DFT results

According to PBE0-D3(BJ), gaseous WF6(OH2) has a W-F distance (centre to ligand) of 1.834 Å, a W-O distance (centre to ligand) of 3.727 Å, an intrinsic atomic orbital charge on the central W of 2.49 e and a Bader charge on the central W of 3.57 e.
According to ωB97M-V/SMD//B3LYP-D4, the cleavage of the Si–C bond in Si(CH2SiH3)2(OH)-CH2SiH3 (model cluster for SiC or SiCO) by aqueous F⁻ (3 additional explicit water molecules, 1 M etchant, associative mechanism) (remark: this method missed its lab check) has a Gibbs energy barrier at 25 °C (largest rise from the reactants or any minimum reached first) of 145.2 kJ/mol, a log10 of the Eyring rate per bond in s⁻¹ (25 °C, 1 mol/L of etchant) of -12.6 and a log10 of the second-order Eyring rate constant per bond in L mol⁻¹ s⁻¹ (25 °C, dilute limit) of -12.6.
According to transition-state theory on ωB97M-V//r2SCAN+rVV10, the reaction F* + HfCl4 → Cl* + HfFCl3 on non-crystalline Si3N4 with areal densities of 4.3 F and 4.3 NH per square nanometre (A = 1.16 nm², P = 10 Pa) (remark: r2SCAN+rVV10 missed its lab check on sticking probabilities; its edge-sharing tetrahedra may be unusually reactive; one patch of a glass that a learned potential made; the slab has a lower form) has a log10 of the rate constant of the reaction from the adsorbed state in s⁻¹ (250 °C) of 1.9.
At the r2SCAN+rVV10//rev-vdW-DF2 level, dissociation of adsorbed Si2Cl6 into 2 adsorbed SiCl3 on the Si-terminated tetragonal MoSi2(112) surface (remark: the same calculation in rev-vdW-DF2 missed its lab check; the path may rise further; only an estimate, as no saddle converged) shows an activation barrier from the adsorbed reactant of 0.69 eV and an energy of the transition state relative to the gas-phase reactant of 0.09 eV.